Calculated properties

r2SCAN+rVV10 predicts that 1T-silicon ditelluride has a density of states within about 0.2 eV of the Fermi level of 0.403 states/eV per atom and a mean Fermi velocity of 5.201 10⁵ m/s.

SOGGA predicts that Ba2RuAgC in P4/mmm (remark: doubtful) has a density of states within about 0.2 eV of the Fermi level of 0.599 states/eV per atom.

SG4 gives zinc silicon arsenide in R3m (+2% biaxial strain in the (11-20) plane) a density of states within about 0.2 eV of the Fermi level of 0.164 states/eV per atom, a mean Fermi velocity of 4.555 10⁵ m/s, an energy relative to the unstrained cell of 5.857 meV/atom and a mean in-plane stress, positive in tension of 2.147 GPa.

r2SCAN+SOC gives Ta3Mg in P4/mmm a density of states within about 0.2 eV of the Fermi level of 0.753 states/eV per atom and a mean Fermi velocity of 3.689 10⁵ m/s.

r2SCAN gives Sc2PdCu2 in I4/mmm a density of states within about 0.2 eV of the Fermi level of 0.426 states/eV per atom.

r2SCAN gives Sc4Au3In in R-3m (-2% biaxial strain in the (10-10) plane) a density of states within about 0.2 eV of the Fermi level of 0.667 states/eV per atom, an energy relative to the unstrained cell of 8.058 meV/atom and a mean in-plane stress, positive in tension of -3.151 GPa.

optB88-vdW gives W2IrRh in Cmmm a density of states within about 0.2 eV of the Fermi level of 0.516 states/eV per atom.

LDA predicts that Hf2Nb2CN3 in Pmmm has a density of states within about 0.2 eV of the Fermi level of 0.379 states/eV per atom.